| Crystal | Space group | Case | Functional | Remark | Surface energy [J/m²] |
|---|---|---|---|---|---|
| O4ScY(010) surface | Cm | 3.5 Å film | vdW-DF3-opt1 | doubtful: it includes the strain energy of another functional's geometry | 1.35 |